First-principles data

r2SCAN meta-GGA run on HfPdAgAl (space group F-43m) finished: mean interband ε2 from 800 to 2500 nm = 26